oxygen vacancy in TaN(001)/amorphous SiO<sub>2</sub>/TaN(001) capacitor stack with 4.0 nm⁻² of additional oxygen, within the amorphous SiO<sub>2</sub> layer, d = 3.9 Å from the electrode's outermost plane, interface 2, 2 Si neighbours, 8.0×10¹³ cm^-2 by HSE06 (remark: one site in one model) => d<sub>min</sub>(Si–Si) across the vacancy 2.31 Å